Formula & Space group & System & Functional & Remark & Result \\
\hline
4H-silicon carbide & P63mc, No. 186 & substitutional O on the C site complexed with a C vacancy (O(C)–V(C)), 4H polytype, charge -1, spin 1/2, on the hexagonal site of C and the quasi-cubic site of C, about Cs symmetry, nucleus: C with 4 Si at 1.88 to 1.97 Å, 4.01 Å from the atom with the most spin, mean of 2 alike & HSE & - & isotropic ¹³C hyperfine coupling constant 38.1 MHz; axial component b of the carbon-13 hyperfine tensor (A∥ = a + 2b) 2.57 MHz; spin-up minus spin-down electron count in the atom's Voronoi cell 0.038 electrons; net s-electron spin within the atom's projector augmented-wave sphere 0.005 electrons; p-orbital spin population in the atom's PAW sphere 0.013 electrons \\
isolated neutral Zr–La diatomic system & - & lowest electronic state found & scalar-relativistic r²SCAN & - & highest occupied molecular orbital (HOMO) energy at r = 0.35 Å -3.34 eV; highest occupied molecular orbital (HOMO) energy at r = 0.4 Å -3.61 eV; highest occupied molecular orbital (HOMO) energy at r = 0.45 Å -3.60 eV; highest occupied molecular orbital (HOMO) energy at r = 0.5 Å -3.92 eV; highest occupied molecular orbital (HOMO) energy at r = 0.6 Å -2.88 eV; highest occupied molecular orbital (HOMO) energy at r = 0.7 Å -3.89 eV \\
the gas-phase ion-pair formation e⁻ + SeMe(SiH3) → SeMe⁻ + SiH3⁺ + e⁻ & - & - & CCSD(T)//ωB97X-D3(BJ) & not checked against measurements & reaction threshold energy from thermochemistry at 0 K 9.47 eV \\
gaseous PH2(OMe) & - & name: methoxyphosphine & ωB97M-V//ωB97X-D3(BJ) & - & positive-ion energy change on relaxing from the neutral's geometry -1.12 eV \\
initially bare Si0.5Ge0.5(100), with buckled dimers (p(2×2)), after adsorbing 6.5 Br per nm² & - & removal of one surface atom as SiBr4(g), 1.23 nm² cell & RPBE//r²SCAN+rVV10 & not checked against measurements; an upper bound; one random arrangement of the alloy & energy required for removal at the least strongly held site found, any ligands being taken from the surface 1.84 eV \\
a-InGaZnO4 at a low density of 5.53 g/cm³ & - & In atom (bonded to 5 O; to 6 O without the defect; 2.62 Å from the defect) at an O vacancy (charge +2; the missing O was bonded to 2 In and 2 Ga; nearest metals In at 2.3 Å, Ga at 2.5 Å, In at 2.6 Å, Ga at 3.0 Å and Ga at 3.3 Å) & LAK on r²SCAN geometries & such values missed their lab check, which had only other elements; a learned potential made the glass & ¹¹⁵In quadrupole coupling C_Q (eQV_zz/h) 141 MHz \\
monoclinic hafnium oxide & P21/c, No. 14 & substitutional Cr on the Hf site (Cr(Hf)), charge +1, spin 1/2, about C1 symmetry, nucleus: Hf with 7 O at 2.05 to 2.28 Å, 3.32 Å from the atom with the most spin & DD-PBE0 on HSE06 geometries & hardly checked against measurements for such a metal; the isotropic part lacks core polarization & A_iso(¹⁷⁷Hf) 13.2 MHz; ¹⁷⁷Hf anisotropic hyperfine parameter b (A∥ = a + 2b) 0.88 MHz \\
isolated neutral Kr–Mo diatomic system & - & lowest electronic state found, the interaction energy over the bare nuclei's repulsion & scalar-relativistic r²SCAN & not checked against measurements & interatomic screening function at 1.3 Å separation 0.00349; interatomic screening function at 1.4 Å separation 0.00255; interatomic screening function at 1.5 Å separation 0.00186; interatomic screening function at 1.6 Å separation 0.00136; interatomic screening function at 1.8 Å separation 0.000734; interatomic screening function at 2 Å separation 0.000422 \\
gas-phase reaction Ru(C2H5)Cp(CO)2 + SiCl(OSiH3)3 → RuCpCl(CO)2 + Si(OSiH3)3(CH2CH3) & - & second reactant: a molecular model of a chloride; surface modeled: silica & r²SCAN-D4//ωB97X-D3(BJ) & not checked against measurements & enthalpy of reaction at 298 K 8.4 kJ mol⁻¹ \\
reactant complex of the gas-phase protolysis Co(tmeda)Cl2 + N2H4 → Co(NH2NH)(tmeda)Cl + HCl & - & quartet; tmeda: tetramethylethylenediamine & PBE0-D3(BJ)//ωB97X-D3(BJ) & not checked against measurements & enthalpy relative to the separated reactants at 298 K -67.4 kJ mol⁻¹ \\
Ta & Im-3m & interstitial Ni & r²SCAN & - & net Bader charge of nickel -1.28 e; Ni site moment, m(Ni) 0.0 μB; V_rel 17.1 Å3; minimum Ni-Ta distance 2.20 angstrom \\
the reaction CN* → C* + N* on W(110) & - & - & harmonic transition-state theory on rev-vdW-DF2 & this method missed its lab check on barriers & log10(kf/s⁻¹) at 200 °C -2.3; log10(kf/s⁻¹) at 300 °C 0.4; log10(kf/s⁻¹) at 400 °C 2.3; lg(k_rev/s⁻¹) at 300 °C, site-normalised, unit coverages -5.5 \\
lone Ta ad-atom on Co(0001) & - & unreacted with the surface & r²SCAN+rVV10 & this method missed its lab check & adsorption energy relative to the isolated gas-phase atom (positive = exothermic) 6.57 eV \\
copper replacing aluminum at a Σ9 (221)/[1-10] symmetrical tilt grain boundary in RuAl with the CsCl structure & - & 1.25 solute atoms per nm² & RPBE & not checked against measurements & segregation energy from the same sort of site in bulk RuAl (negative if bound) at the most stable site -0.39 eV \\
gas-phase dissociation ZnHEt → ZnH + C2H5 & - & - & r²SCAN-D4//ωB97X-D3(BJ) & not checked against measurements & bond dissociation energy at 0 K 2.61 eV \\
transfer of one H atom from adsorbed C6H6 to the Mo(111) surface to leave adsorbed cyclo[CCHCHCHCHCH] & - & - & optB88-vdW//rev-vdW-DF2 & the same calculation in rev-vdW-DF2 missed its lab check & Ea from the adsorbed reactant 0.98 eV; transition-state level on the energy profile, with the gas-phase reactant as zero -0.81 eV \\
P4mm PbTiO3(001) slab between two RuO2-terminated SrRuO3(001) electrodes held at the same potential & - & 17 cation planes thick, ending in PbO, at -2% biaxial strain, cubic perovskite SrRuO3 strained to fit the film, abrupt single-domain model & LDA on r²SCAN+rVV10 geometries & not checked against measurements; sensitive to spin; carriers spilled into the film in r2SCAN+rVV10, so barriers and fields reflect a pinned band edge, not the interface & Ez in the film (+z along the out-of-plane polarization) -4.3 MV/cm \\
Ag(111)-supported Pt3 cluster & - & unreacted with the surface & GGA-PBEsol & the same calculation in r2SCAN+rVV10 missed its lab check & energy of the heaped or upright form less the flat-lying form 1.26 eV \\
reaction Al(Me-amd)(CH3)* → Al(CH3)* + Me-amd* on Cu(111) & - & Me-amd: N,N'-dimethylacetamidinate & r²SCAN+rVV10//rev-vdW-DF2 & this method puts whole depositions too far uphill & reaction energy relative to isolated adsorbed species, without coadsorbate interactions 0.82 eV \\
CuAl & C2/m, No. 12 & off-center Cl_Cu, the 2a Cu site, cell with β = 125° & RPBE & not checked against measurements & ΔEf relative to the most stable Cl site (Cu-rich limit set by E_f = 0 for a native defect) 0.82 eV; ΔEf relative to the most stable Cl site (Al-rich limit set by E_f = 0 for a native defect) 0.68 eV; formation energy relative to the most stable Cl site, at the midpoint of the chemical potential range 0.68 eV \\
a 4-atom Ir cluster on Si(111), with one CH3 on each top Si atom & - & unreacted with the surface & GGA-PBEsol & the same calculation in r2SCAN+rVV10 missed its lab check & energy of the heaped or upright form less the flat-lying form -1.28 eV \\
Sc in place of Al paired with O in place of N at the 180° domain wall on (10-10) in wurtzite AlN & - & the zigzag inversion boundary IDB*, charge +1, defect at (0.333, 0.667, 0) and (-0.333, 0.333, 0) of the non-polar parent's cell, one defect per 185 Å² of wall, wall moving held flat & r²SCAN+rVV10 & not checked against measurements & intrinsic domain-wall motion barrier (no defect) for the same wall area 6.034 eV \\
ordered Hf0.5Zr0.5O2 & Pc, No. 7 & substitutional Ti on the Hf site (Ti(Hf)), polar orthorhombic phase, Hf and Zr in alternate (001) planes, charge -1, spin 1/2, about C1 symmetry, nucleus: O with 1 Hf at 2.01 Å, 1 Zr at 2.11 Å and 1 Ti at 2.13 Å, 2.13 Å from the atom with the most spin & DD-PBE0 on HSE06 geometries & - & isotropic hyperfine interaction with the oxygen-17 nucleus 1.72 MHz; anisotropic part b of the ¹⁷O hyperfine interaction (A∥ = a_iso + 2b) -1.51 MHz; ¹⁷O quadrupole coupling constant 1.68 MHz; spin-up minus spin-down electron count in the atom's Voronoi cell 0.013 electrons \\
dissociative electron ionisation of isolated RhCl(CO)2 (products: RhCl(CO), CO⁺, 2 e⁻) & - & - & CCSD(T)//ωB97X-D3(BJ) & not checked against measurements; a ground state's spin is unsure & reaction threshold energy from thermochemistry at 0 K 15.94 eV \\